| Compound | Symmetry | System | experiment | Functional | Lattice parameter a [angstrom] | D_calc [g/cm3] | Average nearest-neighbor distance [angstrom] | Minimum distance from Zn to its nearest neighbors [angstrom] | First-shell Zn bond distance (max.) [angstrom] | Volumetric strain [%] |
|---|---|---|---|---|---|---|---|---|---|---|
| zincblende zinc selenide | F4̄3m | P = 1 GPa | ZnSe (cF8, F-43m) at ambient pressure: a = 5.66 Å; ZnSe (cubic, F-43m) at ambient pressure: density 5.266 g/cm³ (300 K) | DFT-PBEsol | 5.602 | 5.453 | 2.426 | 2.426 | 2.426 | -1.460 |